Calculated properties

Crystal  Symmetry  Theory  Result
Al5As2PSe3  Pmm2  r2SCAN  arsenic electric field gradient (Vzz) 1.36 ×10²¹ V/m²; asymmetry parameter of the electric field gradient at As 0.82; unsigned quadrupole coupling constant (QCC) of As 10.2 MHz; highest ν_NQR(As) 5.64 MHz; phosphorus electric field gradient (Vzz) 0.23 ×10²¹ V/m²; asymmetry parameter of the electric field gradient at P 0.18
LaSrI2Br2  C2/c  r2SCAN+rVV10  strontium electric field gradient (Vzz) -1.73 ×10²¹ V/m²; asymmetry parameter of the electric field gradient at Sr 0.47; unsigned quadrupole coupling constant (QCC) of Sr 12.8 MHz; highest ν_NQR(Sr) 2.09 MHz; lanthanum electric field gradient (Vzz) -8.14 ×10²¹ V/m²; asymmetry parameter of the electric field gradient at La 0.39